- monoclinic ordered Sn₀.₂₅Si₀.₇₅O₂ (space group C2/m), +1% biaxial strain in the (100) plane: r²SCAN electron effective mass m* 0.38 mₑ
- tetragonal Sr₂HfSnO₆ (space group P4/m): LDA average volume per atom 13.1 A^3/atom
- Co4Hf4Si7 (space group I4/mmm), +2% biaxial strain in the (001) plane: PBE calculated bandgap energy 0.00 eV
- orthorhombic nickel monosulfide (space group Cmc2₁): PET-OMat-S (machine-learned potential) formation enthalpy -0.32 eV/atom [experiment: NiS (α): formation enthalpy -82 kJ/mol]
- monoclinic ordered Sn₀.₂₅Ge₀.₇₅Se (space group Pm), +1% uniaxial strain along [100]: LDA energy relative to the unstrained structure 0.204 meV atom⁻¹, uniaxial stress σ (positive in tension) 0.272 GPa
- Ga7P5As2 (space group R3m): GFN1-xTB (tight binding) Voigt–Reuss–Hill shear modulus 35.22 GPa, E_Hill 89.65 GPa, c11 118.4 GPa, c12 43.94 GPa, c13 35.28 GPa, c33 125.8 GPa
- pyrochlore Tm₂V₂O₇: PBE+U formation enthalpy -3.26 eV/atom
- orthorhombic KLaSn₂O₆ (space group Amm2): PBE (remark: doubtful) hole eff. mass (directional harmonic avg.) 2.027 mₑ
- rhombohedral ScNaF₄ (space group R3̄m): PBE formation enthalpy -3.52 eV/atom
- trigonal In₂GaAs₃ (space group P3m1): PBE K0 51 GPa
- orthorhombic ordered In₀.₇₅Ga₀.₂₅N (space group Pmmm), at 3 GPa: PBEsol volumetric mass density 6.908 g/cm^3, avg. NN distance rNN 2.141 Å, mean distance between the N site and its first-shell neighbors 2.519 Å
- tetragonal Ge₂HfTiO₆ (space group I4mm), at 6 GPa: LDA electron effective mass m* 0.44 mₑ
- cubic PtPdSi (space group F4̄3m), +3% uniaxial strain along [001]: rev-vdW-DF2 calculated bandgap energy 0.00 eV
- Ruddlesden-Popper Sr₂ZrO₄, at 12 GPa: PBEsol volume strain εV -7.576 %
- tetrataenite (FeNi), +2% biaxial strain in the (001) plane, other dimensions held: r²SCAN D(E) averaged from about 0.2 eV below to about 0.2 eV above EF 0.626 states/eV per atom, average vF 4.925 10⁵ m/s, spin polarisation near the Fermi level -54.46 %, maximum local spin moment 2.917 Bohr magnetons [experiment: unstrained Fe0.5Ni0.5 (alloy, Fm-3m): ordered moment 2.6 μB (for Fe, neutron diffraction and magnetometry)]
- NbO2 (space group P42/mnm), on the lattice of IrO2: PBE D(E) averaged from about 0.2 eV below to about 0.2 eV above EF 0.752 states/eV per atom